Simulation summary

Within HSE12, Hg$_2$Mg$_2$Zn$_2$SSe$_5$ [Cm, No. 8] (remark: doubtful: it includes the strain energy of another functional's geometry) is found to have an energy of mixing from Hg2Zn4SSe5 and Hg2Mg4SSe5 in the Cm structure of 3.845 meV/atom.